DFT results

Calculations on CsCuO (I4/mmm) (temperature: 300) with Boltzmann equation in PET-MAD, on a structure that the potential relaxed and DFT didn't yield a Tr(κL)/3 at room temperature (BTE, ML interatomic potential) of 1.26 W m⁻¹ K⁻¹, a phonon thermal conductivity in the direction of highest conductivity at room temperature from Boltzmann transport calculations with an ML potential of 1.45 W m⁻¹ K⁻¹, a Boltzmann-transport lattice thermal conductivity κl along the poorest-conducting direction at room temperature from a machine-learned force field of 1.17 W m⁻¹ K⁻¹, a ratio of maximum to minimum directional lattice thermal conductivity at room temperature from the Boltzmann transport equation with a machine learning interatomic potential of 1.23, a directionally averaged lattice thermal conductivity κL of the isotopically pure crystal at room temperature from the phonon BTE with an ML potential of 1.26 W m⁻¹ K⁻¹ and an average phonon broadening relative to mode frequency at room temperature from the BTE with a machine-learning force field of 4.10 %. Calculations on FeF2 (P42/mnm) (temperature: 300, grain: 50) with Boltzmann equation in PET-OMat, on a structure that the potential relaxed and DFT didn't yield a Tr(κL)/3 at room temperature (BTE, ML interatomic potential) of 9.13 W m⁻¹ K⁻¹, a phonon thermal conductivity in the direction of highest conductivity at room temperature from Boltzmann transport calculations with an ML potential of 11.08 W m⁻¹ K⁻¹, a Boltzmann-transport lattice thermal conductivity κl along the poorest-conducting direction at room temperature from a machine-learned force field of 8.16 W m⁻¹ K⁻¹, a ratio of maximum to minimum directional lattice thermal conductivity at room temperature from the Boltzmann transport equation with a machine learning interatomic potential of 1.36, a directionally averaged lattice thermal conductivity κL of the isotopically pure crystal at room temperature from the phonon BTE with an ML potential of 9.15 W m⁻¹ K⁻¹ and an average phonon broadening relative to mode frequency at room temperature from the BTE with a machine-learning force field of 2.37 %. Calculations on Al₂O₃ (aluminum oxide) (Cmc2₁) (temperature: 300, grain: 20) with Boltzmann equation in PET-MAD, on a structure that the potential relaxed and DFT didn't yield a Tr(κL)/3 at room temperature (BTE, ML interatomic potential) of 25.43 W m⁻¹ K⁻¹, a phonon thermal conductivity in the direction of highest conductivity at room temperature from Boltzmann transport calculations with an ML potential of 28.53 W m⁻¹ K⁻¹, a Boltzmann-transport lattice thermal conductivity κl along the poorest-conducting direction at room temperature from a machine-learned force field of 20.21 W m⁻¹ K⁻¹, a ratio of maximum to minimum directional lattice thermal conductivity at room temperature from the Boltzmann transport equation with a machine learning interatomic potential of 1.41, a directionally averaged lattice thermal conductivity κL of the isotopically pure crystal at room temperature from the phonon BTE with an ML potential of 25.47 W m⁻¹ K⁻¹ and an average phonon broadening relative to mode frequency at room temperature from the BTE with a machine-learning force field of 0.82 %. In experiments on Al2O3 (α, R-3c), the thermal conductivity is 30 W/(m K) (298 K). Calculations on ZnSiP₂ (zinc silicon phosphide) (I4̄2d) (temperature: 300) with Boltzmann equation in PET-MAD, on a structure that the potential relaxed and DFT didn't yield a Tr(κL)/3 at room temperature (BTE, ML interatomic potential) of 25.82 W m⁻¹ K⁻¹, a phonon thermal conductivity in the direction of highest conductivity at room temperature from Boltzmann transport calculations with an ML potential of 26.43 W m⁻¹ K⁻¹, a Boltzmann-transport lattice thermal conductivity κl along the poorest-conducting direction at room temperature from a machine-learned force field of 24.60 W m⁻¹ K⁻¹, a ratio of maximum to minimum directional lattice thermal conductivity at room temperature from the Boltzmann transport equation with a machine learning interatomic potential of 1.07, a directionally averaged lattice thermal conductivity κL of the isotopically pure crystal at room temperature from the phonon BTE with an ML potential of 26.82 W m⁻¹ K⁻¹ and an average phonon broadening relative to mode frequency at room temperature from the BTE with a machine-learning force field of 0.70 %. Calculations on Cu₂O (copper(I) oxide) (Pn3̄m) (temperature: 300) with Boltzmann equation in PET-MAD, on a structure that the potential relaxed and DFT didn't yield a Tr(κL)/3 at room temperature (BTE, ML interatomic potential) of 4.17 W m⁻¹ K⁻¹, a phonon thermal conductivity in the direction of highest conductivity at room temperature from Boltzmann transport calculations with an ML potential of 4.17 W m⁻¹ K⁻¹, a Boltzmann-transport lattice thermal conductivity κl along the poorest-conducting direction at room temperature from a machine-learned force field of 4.17 W m⁻¹ K⁻¹, a ratio of maximum to minimum directional lattice thermal conductivity at room temperature from the Boltzmann transport equation with a machine learning interatomic potential of 1.00, a directionally averaged lattice thermal conductivity κL of the isotopically pure crystal at room temperature from the phonon BTE with an ML potential of 4.23 W m⁻¹ K⁻¹ and an average phonon broadening relative to mode frequency at room temperature from the BTE with a machine-learning force field of 3.96 %. Measurements on Cu2O (Pn-3m) find a thermal conductivity of 5.58 W/(m K) (cuprite, 299 K). Calculations on Sn5SeS4 (Cmc21) (temperature: 300) with Boltzmann equation in PET-MAD, on a structure that the potential relaxed and DFT didn't yield a Tr(κL)/3 at room temperature (BTE, ML interatomic potential) of 1.89 W m⁻¹ K⁻¹, a phonon thermal conductivity in the direction of highest conductivity at room temperature from Boltzmann transport calculations with an ML potential of 3.03 W m⁻¹ K⁻¹, a Boltzmann-transport lattice thermal conductivity κl along the poorest-conducting direction at room temperature from a machine-learned force field of 0.79 W m⁻¹ K⁻¹, a ratio of maximum to minimum directional lattice thermal conductivity at room temperature from the Boltzmann transport equation with a machine learning interatomic potential of 3.83, a directionally averaged lattice thermal conductivity κL of the isotopically pure crystal at room temperature from the phonon BTE with an ML potential of 1.91 W m⁻¹ K⁻¹ and an average phonon broadening relative to mode frequency at room temperature from the BTE with a machine-learning force field of 2.17 %. With Boltzmann equation in PET-MAD, on a structure that the potential relaxed and DFT didn't, we obtain for RbAl₃SnP₄ (P3m1) (temperature: 300) a Tr(κL)/3 at room temperature (BTE, ML interatomic potential) of 8.75 W m⁻¹ K⁻¹, a phonon thermal conductivity in the direction of highest conductivity at room temperature from Boltzmann transport calculations with an ML potential of 11.87 W m⁻¹ K⁻¹, a Boltzmann-transport lattice thermal conductivity κl along the poorest-conducting direction at room temperature from a machine-learned force field of 2.52 W m⁻¹ K⁻¹, a ratio of maximum to minimum directional lattice thermal conductivity at room temperature from the Boltzmann transport equation with a machine learning interatomic potential of 4.72, a directionally averaged lattice thermal conductivity κL of the isotopically pure crystal at room temperature from the phonon BTE with an ML potential of 8.93 W m⁻¹ K⁻¹ and an average phonon broadening relative to mode frequency at room temperature from the BTE with a machine-learning force field of 0.67 %. Calculations on SbAsTe₃ (R3m) (temperature: 300) with Boltzmann equation in PET-MAD, on a structure that the potential relaxed and DFT didn't yield a Tr(κL)/3 at room temperature (BTE, ML interatomic potential) of 1.22 W m⁻¹ K⁻¹, a phonon thermal conductivity in the direction of highest conductivity at room temperature from Boltzmann transport calculations with an ML potential of 1.61 W m⁻¹ K⁻¹, a directionally averaged lattice thermal conductivity κL of the isotopically pure crystal at room temperature from the phonon BTE with an ML potential of 1.22 W m⁻¹ K⁻¹, an average phonon broadening relative to mode frequency at room temperature from the BTE with a machine-learning force field of 5.90 %, a relative coherence contribution to the lattice thermal conductivity at room temperature (BTE, machine-learned potential) of 19.00 % and a 4ph share of the total scattering rate of heat-carrying phonons at room temperature (phonon BTE with an ML potential) of 9.0 %. Calculations on delafossite CuRhO₂ (R3̄m) (temperature: 300) with Boltzmann equation in PET-MAD, on a structure that the potential relaxed and DFT didn't yield a Tr(κL)/3 at room temperature (BTE, ML interatomic potential) of 46.82 W m⁻¹ K⁻¹, a phonon thermal conductivity in the direction of highest conductivity at room temperature from Boltzmann transport calculations with an ML potential of 49.82 W m⁻¹ K⁻¹, a Boltzmann-transport lattice thermal conductivity κl along the poorest-conducting direction at room temperature from a machine-learned force field of 45.33 W m⁻¹ K⁻¹, a ratio of maximum to minimum directional lattice thermal conductivity at room temperature from the Boltzmann transport equation with a machine learning interatomic potential of 1.10, a directionally averaged lattice thermal conductivity κL of the isotopically pure crystal at room temperature from the phonon BTE with an ML potential of 47.83 W m⁻¹ K⁻¹ and an average phonon broadening relative to mode frequency at room temperature from the BTE with a machine-learning force field of 2.88 %. With Boltzmann equation in PET-MAD, on a structure that the potential relaxed and DFT didn't, we obtain for Ba₁₁GaAs₉ (Iba2) (temperature: 300) a Tr(κL)/3 at room temperature (BTE, ML interatomic potential) of 0.47 W m⁻¹ K⁻¹, a phonon thermal conductivity in the direction of highest conductivity at room temperature from Boltzmann transport calculations with an ML potential of 0.49 W m⁻¹ K⁻¹, a Boltzmann-transport lattice thermal conductivity κl along the poorest-conducting direction at room temperature from a machine-learned force field of 0.44 W m⁻¹ K⁻¹, a ratio of maximum to minimum directional lattice thermal conductivity at room temperature from the Boltzmann transport equation with a machine learning interatomic potential of 1.10, a directionally averaged lattice thermal conductivity κL of the isotopically pure crystal at room temperature from the phonon BTE with an ML potential of 0.47 W m⁻¹ K⁻¹ and an average phonon broadening relative to mode frequency at room temperature from the BTE with a machine-learning force field of 4.19 %. With Boltzmann equation in PET-MAD, on a structure that the potential relaxed and DFT didn't, we obtain for MgZn3S4 (P-43m) (temperature: 300) a Tr(κL)/3 at room temperature (BTE, ML interatomic potential) of 21.40 W m⁻¹ K⁻¹, a phonon thermal conductivity in the direction of highest conductivity at room temperature from Boltzmann transport calculations with an ML potential of 21.40 W m⁻¹ K⁻¹, a Boltzmann-transport lattice thermal conductivity κl along the poorest-conducting direction at room temperature from a machine-learned force field of 21.40 W m⁻¹ K⁻¹, a ratio of maximum to minimum directional lattice thermal conductivity at room temperature from the Boltzmann transport equation with a machine learning interatomic potential of 1.00, a directionally averaged lattice thermal conductivity κL of the isotopically pure crystal at room temperature from the phonon BTE with an ML potential of 22.45 W m⁻¹ K⁻¹ and an average phonon broadening relative to mode frequency at room temperature from the BTE with a machine-learning force field of 1.17 %. Calculations on Cu₂HgSiSe₄ (I4̄2m) (temperature: 300) with Boltzmann equation in PET-MAD, on a structure that the potential relaxed and DFT didn't yield a Tr(κL)/3 at room temperature (BTE, ML interatomic potential) of 1.40 W m⁻¹ K⁻¹, a phonon thermal conductivity in the direction of highest conductivity at room temperature from Boltzmann transport calculations with an ML potential of 1.48 W m⁻¹ K⁻¹, a Boltzmann-transport lattice thermal conductivity κl along the poorest-conducting direction at room temperature from a machine-learned force field of 1.24 W m⁻¹ K⁻¹, a ratio of maximum to minimum directional lattice thermal conductivity at room temperature from the Boltzmann transport equation with a machine learning interatomic potential of 1.19, a directionally averaged lattice thermal conductivity κL of the isotopically pure crystal at room temperature from the phonon BTE with an ML potential of 1.41 W m⁻¹ K⁻¹ and an average phonon broadening relative to mode frequency at room temperature from the BTE with a machine-learning force field of 4.10 %. Calculations on Na₂PbNiO₄ (I2₁2₁2₁) (temperature: 300) with Boltzmann equation in PET-OMat, on a structure that the potential relaxed and DFT didn't yield a Tr(κL)/3 at room temperature (BTE, ML interatomic potential) of 2.93 W m⁻¹ K⁻¹, a directionally averaged lattice thermal conductivity κL of the isotopically pure crystal at room temperature from the phonon BTE with an ML potential of 2.93 W m⁻¹ K⁻¹, an average phonon broadening relative to mode frequency at room temperature from the BTE with a machine-learning force field of 2.82 %, a relative coherence contribution to the lattice thermal conductivity at room temperature (BTE, machine-learned potential) of 20.57 %, a 4ph share of the total scattering rate of heat-carrying phonons at room temperature (phonon BTE with an ML potential) of 3.3 % and a Λ50 at room temperature (phonon BTE, MLIP) of 43.8 nm. With Boltzmann equation in PET-OMat, on a structure that the potential relaxed and DFT didn't, we obtain for CuFe₇Au₆O₁₄ (R3̄) (temperature: 300, grain: 50) a Tr(κL)/3 at room temperature (BTE, ML interatomic potential) of 15.81 W m⁻¹ K⁻¹, a phonon thermal conductivity in the direction of highest conductivity at room temperature from Boltzmann transport calculations with an ML potential of 23.15 W m⁻¹ K⁻¹, a Boltzmann-transport lattice thermal conductivity κl along the poorest-conducting direction at room temperature from a machine-learned force field of 12.14 W m⁻¹ K⁻¹, a ratio of maximum to minimum directional lattice thermal conductivity at room temperature from the Boltzmann transport equation with a machine learning interatomic potential of 1.91, a directionally averaged lattice thermal conductivity κL of the isotopically pure crystal at room temperature from the phonon BTE with an ML potential of 15.88 W m⁻¹ K⁻¹ and an average phonon broadening relative to mode frequency at room temperature from the BTE with a machine-learning force field of 1.38 %. With Boltzmann equation in PET-MAD, on a structure that the potential relaxed and DFT didn't, we obtain for NaHf₃Pt₃CuSn₂Sb₂ (R3m) (temperature: 300) a Tr(κL)/3 at room temperature (BTE, ML interatomic potential) of 4.36 W m⁻¹ K⁻¹, a phonon thermal conductivity in the direction of highest conductivity at room temperature from Boltzmann transport calculations with an ML potential of 5.54 W m⁻¹ K⁻¹, a Boltzmann-transport lattice thermal conductivity κl along the poorest-conducting direction at room temperature from a machine-learned force field of 2.00 W m⁻¹ K⁻¹, a ratio of maximum to minimum directional lattice thermal conductivity at room temperature from the Boltzmann transport equation with a machine learning interatomic potential of 2.77, a directionally averaged lattice thermal conductivity κL of the isotopically pure crystal at room temperature from the phonon BTE with an ML potential of 4.39 W m⁻¹ K⁻¹ and an average phonon broadening relative to mode frequency at room temperature from the BTE with a machine-learning force field of 0.91 %. With Boltzmann equation in PET-MAD, on a structure that the potential relaxed and DFT didn't, we obtain for CsCu₃O₂ (P3̄m1) (temperature: 300) a Tr(κL)/3 at room temperature (BTE, ML interatomic potential) of 1.19 W m⁻¹ K⁻¹, a phonon thermal conductivity in the direction of highest conductivity at room temperature from Boltzmann transport calculations with an ML potential of 1.49 W m⁻¹ K⁻¹, a Boltzmann-transport lattice thermal conductivity κl along the poorest-conducting direction at room temperature from a machine-learned force field of 0.58 W m⁻¹ K⁻¹, a ratio of maximum to minimum directional lattice thermal conductivity at room temperature from the Boltzmann transport equation with a machine learning interatomic potential of 2.58, a directionally averaged lattice thermal conductivity κL of the isotopically pure crystal at room temperature from the phonon BTE with an ML potential of 1.20 W m⁻¹ K⁻¹ and an average phonon broadening relative to mode frequency at room temperature from the BTE with a machine-learning force field of 3.93 %. With Boltzmann equation in PET-OMat, on a structure that the potential relaxed and DFT didn't, we obtain for AlMoO₃ (C2/m) (temperature: 300) a Tr(κL)/3 at room temperature (BTE, ML interatomic potential) of 36.86 W m⁻¹ K⁻¹, a phonon thermal conductivity in the direction of highest conductivity at room temperature from Boltzmann transport calculations with an ML potential of 51.00 W m⁻¹ K⁻¹, a Boltzmann-transport lattice thermal conductivity κl along the poorest-conducting direction at room temperature from a machine-learned force field of 24.48 W m⁻¹ K⁻¹, a ratio of maximum to minimum directional lattice thermal conductivity at room temperature from the Boltzmann transport equation with a machine learning interatomic potential of 2.08, a directionally averaged lattice thermal conductivity κL of the isotopically pure crystal at room temperature from the phonon BTE with an ML potential of 39.16 W m⁻¹ K⁻¹ and an average phonon broadening relative to mode frequency at room temperature from the BTE with a machine-learning force field of 0.56 %. With Boltzmann equation in PET-MAD, on a structure that the potential relaxed and DFT didn't, we obtain for Ba₄Zn₄Sn₁₉ (I4̄3m) (temperature: 300) a Tr(κL)/3 at room temperature (BTE, ML interatomic potential) of 0.28 W m⁻¹ K⁻¹, a phonon thermal conductivity in the direction of highest conductivity at room temperature from Boltzmann transport calculations with an ML potential of 0.28 W m⁻¹ K⁻¹, a Boltzmann-transport lattice thermal conductivity κl along the poorest-conducting direction at room temperature from a machine-learned force field of 0.28 W m⁻¹ K⁻¹, a ratio of maximum to minimum directional lattice thermal conductivity at room temperature from the Boltzmann transport equation with a machine learning interatomic potential of 1.00, a directionally averaged lattice thermal conductivity κL of the isotopically pure crystal at room temperature from the phonon BTE with an ML potential of 0.28 W m⁻¹ K⁻¹ and an average phonon broadening relative to mode frequency at room temperature from the BTE with a machine-learning force field of 6.70 %. With Boltzmann equation in PET-OMat, on a structure that the potential relaxed and DFT didn't, we obtain for Cs2Mn2O3 (P21/c) (temperature: 300) a Tr(κL)/3 at room temperature (BTE, ML interatomic potential) of 1.50 W m⁻¹ K⁻¹, a phonon thermal conductivity in the direction of highest conductivity at room temperature from Boltzmann transport calculations with an ML potential of 1.84 W m⁻¹ K⁻¹, a Boltzmann-transport lattice thermal conductivity κl along the poorest-conducting direction at room temperature from a machine-learned force field of 1.23 W m⁻¹ K⁻¹, a ratio of maximum to minimum directional lattice thermal conductivity at room temperature from the Boltzmann transport equation with a machine learning interatomic potential of 1.49, a directionally averaged lattice thermal conductivity κL of the isotopically pure crystal at room temperature from the phonon BTE with an ML potential of 1.50 W m⁻¹ K⁻¹ and an average phonon broadening relative to mode frequency at room temperature from the BTE with a machine-learning force field of 5.50 %. With Boltzmann equation in PET-MAD, on a structure that the potential relaxed and DFT didn't, we obtain for HfGeO4 (I41/a) (temperature: 300) a Tr(κL)/3 at room temperature (BTE, ML interatomic potential) of 11.94 W m⁻¹ K⁻¹, a phonon thermal conductivity in the direction of highest conductivity at room temperature from Boltzmann transport calculations with an ML potential of 13.80 W m⁻¹ K⁻¹, a Boltzmann-transport lattice thermal conductivity κl along the poorest-conducting direction at room temperature from a machine-learned force field of 8.21 W m⁻¹ K⁻¹, a ratio of maximum to minimum directional lattice thermal conductivity at room temperature from the Boltzmann transport equation with a machine learning interatomic potential of 1.68, a directionally averaged lattice thermal conductivity κL of the isotopically pure crystal at room temperature from the phonon BTE with an ML potential of 12.06 W m⁻¹ K⁻¹ and an average phonon broadening relative to mode frequency at room temperature from the BTE with a machine-learning force field of 1.13 %. With Boltzmann equation in PET-MAD, on a structure that the potential relaxed and DFT didn't, we obtain for Li₄MoO₅ (P2₁/c) (temperature: 300) a Tr(κL)/3 at room temperature (BTE, ML interatomic potential) of 2.55 W m⁻¹ K⁻¹, a phonon thermal conductivity in the direction of highest conductivity at room temperature from Boltzmann transport calculations with an ML potential of 3.01 W m⁻¹ K⁻¹, a Boltzmann-transport lattice thermal conductivity κl along the poorest-conducting direction at room temperature from a machine-learned force field of 2.02 W m⁻¹ K⁻¹, a ratio of maximum to minimum directional lattice thermal conductivity at room temperature from the Boltzmann transport equation with a machine learning interatomic potential of 1.49, a directionally averaged lattice thermal conductivity κL of the isotopically pure crystal at room temperature from the phonon BTE with an ML potential of 2.57 W m⁻¹ K⁻¹ and an average phonon broadening relative to mode frequency at room temperature from the BTE with a machine-learning force field of 5.41 %. Calculations on V₂SbAsO₁₀ (P4̄) (temperature: 300) with Boltzmann equation in PET-MAD, on a structure that the potential relaxed and DFT didn't yield a Tr(κL)/3 at room temperature (BTE, ML interatomic potential) of 2.68 W m⁻¹ K⁻¹, a phonon thermal conductivity in the direction of highest conductivity at room temperature from Boltzmann transport calculations with an ML potential of 3.47 W m⁻¹ K⁻¹, a Boltzmann-transport lattice thermal conductivity κl along the poorest-conducting direction at room temperature from a machine-learned force field of 1.12 W m⁻¹ K⁻¹, a ratio of maximum to minimum directional lattice thermal conductivity at room temperature from the Boltzmann transport equation with a machine learning interatomic potential of 3.10, a directionally averaged lattice thermal conductivity κL of the isotopically pure crystal at room temperature from the phonon BTE with an ML potential of 2.69 W m⁻¹ K⁻¹ and an average phonon broadening relative to mode frequency at room temperature from the BTE with a machine-learning force field of 2.89 %. Calculations on CuAl₂Si₂As₅ (C2) (temperature: 300) with Boltzmann equation in PET-MAD, on a structure that the potential relaxed and DFT didn't yield a Tr(κL)/3 at room temperature (BTE, ML interatomic potential) of 20.82 W m⁻¹ K⁻¹, a phonon thermal conductivity in the direction of highest conductivity at room temperature from Boltzmann transport calculations with an ML potential of 21.90 W m⁻¹ K⁻¹, a Boltzmann-transport lattice thermal conductivity κl along the poorest-conducting direction at room temperature from a machine-learned force field of 19.50 W m⁻¹ K⁻¹, a ratio of maximum to minimum directional lattice thermal conductivity at room temperature from the Boltzmann transport equation with a machine learning interatomic potential of 1.12, a directionally averaged lattice thermal conductivity κL of the isotopically pure crystal at room temperature from the phonon BTE with an ML potential of 20.99 W m⁻¹ K⁻¹ and an average phonon broadening relative to mode frequency at room temperature from the BTE with a machine-learning force field of 0.59 %. Calculations on Al₃SbTe₃ (Pm) (temperature: 300) with Boltzmann equation in PET-MAD, on a structure that the potential relaxed and DFT didn't yield a Tr(κL)/3 at room temperature (BTE, ML interatomic potential) of 6.55 W m⁻¹ K⁻¹, a phonon thermal conductivity in the direction of highest conductivity at room temperature from Boltzmann transport calculations with an ML potential of 9.72 W m⁻¹ K⁻¹, a Boltzmann-transport lattice thermal conductivity κl along the poorest-conducting direction at room temperature from a machine-learned force field of 4.50 W m⁻¹ K⁻¹, a ratio of maximum to minimum directional lattice thermal conductivity at room temperature from the Boltzmann transport equation with a machine learning interatomic potential of 2.16, a directionally averaged lattice thermal conductivity κL of the isotopically pure crystal at room temperature from the phonon BTE with an ML potential of 6.90 W m⁻¹ K⁻¹ and an average phonon broadening relative to mode frequency at room temperature from the BTE with a machine-learning force field of 0.60 %. With Boltzmann equation in PET-MAD, on a structure that the potential relaxed and DFT didn't, we obtain for KNaSnSi₃As₆ (C2/c) (temperature: 300) a Tr(κL)/3 at room temperature (BTE, ML interatomic potential) of 0.77 W m⁻¹ K⁻¹, a phonon thermal conductivity in the direction of highest conductivity at room temperature from Boltzmann transport calculations with an ML potential of 0.99 W m⁻¹ K⁻¹, a Boltzmann-transport lattice thermal conductivity κl along the poorest-conducting direction at room temperature from a machine-learned force field of 0.39 W m⁻¹ K⁻¹, a ratio of maximum to minimum directional lattice thermal conductivity at room temperature from the Boltzmann transport equation with a machine learning interatomic potential of 2.53, a directionally averaged lattice thermal conductivity κL of the isotopically pure crystal at room temperature from the phonon BTE with an ML potential of 0.79 W m⁻¹ K⁻¹ and an average phonon broadening relative to mode frequency at room temperature from the BTE with a machine-learning force field of 2.44 %. Calculations on K₆NaGeVO₈ (P2₁) (temperature: 300) with Boltzmann equation in PET-MAD, on a structure that the potential relaxed and DFT didn't yield a Tr(κL)/3 at room temperature (BTE, ML interatomic potential) of 0.68 W m⁻¹ K⁻¹, a phonon thermal conductivity in the direction of highest conductivity at room temperature from Boltzmann transport calculations with an ML potential of 0.79 W m⁻¹ K⁻¹, a Boltzmann-transport lattice thermal conductivity κl along the poorest-conducting direction at room temperature from a machine-learned force field of 0.59 W m⁻¹ K⁻¹, a ratio of maximum to minimum directional lattice thermal conductivity at room temperature from the Boltzmann transport equation with a machine learning interatomic potential of 1.34, a directionally averaged lattice thermal conductivity κL of the isotopically pure crystal at room temperature from the phonon BTE with an ML potential of 0.69 W m⁻¹ K⁻¹ and an average phonon broadening relative to mode frequency at room temperature from the BTE with a machine-learning force field of 7.44 %. With Boltzmann equation in PET-MAD, on a structure that the potential relaxed and DFT didn't, we obtain for BeAl2O4 (Pnma) (temperature: 300) a Tr(κL)/3 at room temperature (BTE, ML interatomic potential) of 26.12 W m⁻¹ K⁻¹, a phonon thermal conductivity in the direction of highest conductivity at room temperature from Boltzmann transport calculations with an ML potential of 30.97 W m⁻¹ K⁻¹, a Boltzmann-transport lattice thermal conductivity κl along the poorest-conducting direction at room temperature from a machine-learned force field of 18.73 W m⁻¹ K⁻¹, a ratio of maximum to minimum directional lattice thermal conductivity at room temperature from the Boltzmann transport equation with a machine learning interatomic potential of 1.65, a directionally averaged lattice thermal conductivity κL of the isotopically pure crystal at room temperature from the phonon BTE with an ML potential of 26.14 W m⁻¹ K⁻¹ and an average phonon broadening relative to mode frequency at room temperature from the BTE with a machine-learning force field of 0.66 %. In the lab, BeAl2O4 (Pnma) shows a thermal conductivity of 0.23 W/(cm K), or 23 W/(m K) (olivine, single crystal). Calculations on BaCuF₄ (I4/mcm) (temperature: 300) with Boltzmann equation in PET-OMat, on a structure that the potential relaxed and DFT didn't (remark: without scattering by spins) yield a Tr(κL)/3 at room temperature (BTE, ML interatomic potential) of 1.62 W m⁻¹ K⁻¹, a phonon thermal conductivity in the direction of highest conductivity at room temperature from Boltzmann transport calculations with an ML potential of 1.74 W m⁻¹ K⁻¹, a Boltzmann-transport lattice thermal conductivity κl along the poorest-conducting direction at room temperature from a machine-learned force field of 1.39 W m⁻¹ K⁻¹, a ratio of maximum to minimum directional lattice thermal conductivity at room temperature from the Boltzmann transport equation with a machine learning interatomic potential of 1.25, a directionally averaged lattice thermal conductivity κL of the isotopically pure crystal at room temperature from the phonon BTE with an ML potential of 1.63 W m⁻¹ K⁻¹ and a lattice contribution to the a-axis thermal conductivity at room temperature (MLFF + BTE) of 1.74 W m⁻¹ K⁻¹. Calculations on Ho₆Nb₄O₁₅ (P1) (temperature: 300) with Boltzmann equation in PET-OMat, on a structure that the potential relaxed and DFT didn't yield a Tr(κL)/3 at room temperature (BTE, ML interatomic potential) of 6.85 W m⁻¹ K⁻¹, a phonon thermal conductivity in the direction of highest conductivity at room temperature from Boltzmann transport calculations with an ML potential of 9.72 W m⁻¹ K⁻¹, a Boltzmann-transport lattice thermal conductivity κl along the poorest-conducting direction at room temperature from a machine-learned force field of 2.37 W m⁻¹ K⁻¹, a ratio of maximum to minimum directional lattice thermal conductivity at room temperature from the Boltzmann transport equation with a machine learning interatomic potential of 4.11, a directionally averaged lattice thermal conductivity κL of the isotopically pure crystal at room temperature from the phonon BTE with an ML potential of 6.86 W m⁻¹ K⁻¹ and an average phonon broadening relative to mode frequency at room temperature from the BTE with a machine-learning force field of 1.55 %. With Boltzmann equation in PET-MAD, on a structure that the potential relaxed and DFT didn't, we obtain for Ba₄Ru₂O₉ (P6₃/mmc) (temperature: 300) a Tr(κL)/3 at room temperature (BTE, ML interatomic potential) of 1.15 W m⁻¹ K⁻¹, a phonon thermal conductivity in the direction of highest conductivity at room temperature from Boltzmann transport calculations with an ML potential of 1.24 W m⁻¹ K⁻¹, a Boltzmann-transport lattice thermal conductivity κl along the poorest-conducting direction at room temperature from a machine-learned force field of 0.97 W m⁻¹ K⁻¹, a ratio of maximum to minimum directional lattice thermal conductivity at room temperature from the Boltzmann transport equation with a machine learning interatomic potential of 1.27, a directionally averaged lattice thermal conductivity κL of the isotopically pure crystal at room temperature from the phonon BTE with an ML potential of 1.18 W m⁻¹ K⁻¹ and an average phonon broadening relative to mode frequency at room temperature from the BTE with a machine-learning force field of 4.51 %. With Boltzmann equation in PET-MAD, on a structure that the potential relaxed and DFT didn't, we obtain for MgZnS₂ (I4̄2d) (temperature: 300) a Tr(κL)/3 at room temperature (BTE, ML interatomic potential) of 16.87 W m⁻¹ K⁻¹, a phonon thermal conductivity in the direction of highest conductivity at room temperature from Boltzmann transport calculations with an ML potential of 16.90 W m⁻¹ K⁻¹, a Boltzmann-transport lattice thermal conductivity κl along the poorest-conducting direction at room temperature from a machine-learned force field of 16.79 W m⁻¹ K⁻¹, a ratio of maximum to minimum directional lattice thermal conductivity at room temperature from the Boltzmann transport equation with a machine learning interatomic potential of 1.01, a directionally averaged lattice thermal conductivity κL of the isotopically pure crystal at room temperature from the phonon BTE with an ML potential of 17.54 W m⁻¹ K⁻¹ and an average phonon broadening relative to mode frequency at room temperature from the BTE with a machine-learning force field of 0.86 %. With Boltzmann equation in PET-OMat, on a structure that the potential relaxed and DFT didn't, we obtain for RbBa₃Ce₃PaAs₈ (R3̄m) (temperature: 300) a Tr(κL)/3 at room temperature (BTE, ML interatomic potential) of 3.61 W m⁻¹ K⁻¹, a phonon thermal conductivity in the direction of highest conductivity at room temperature from Boltzmann transport calculations with an ML potential of 4.41 W m⁻¹ K⁻¹, a Boltzmann-transport lattice thermal conductivity κl along the poorest-conducting direction at room temperature from a machine-learned force field of 3.21 W m⁻¹ K⁻¹, a ratio of maximum to minimum directional lattice thermal conductivity at room temperature from the Boltzmann transport equation with a machine learning interatomic potential of 1.37, a directionally averaged lattice thermal conductivity κL of the isotopically pure crystal at room temperature from the phonon BTE with an ML potential of 3.63 W m⁻¹ K⁻¹ and an average phonon broadening relative to mode frequency at room temperature from the BTE with a machine-learning force field of 0.94 %.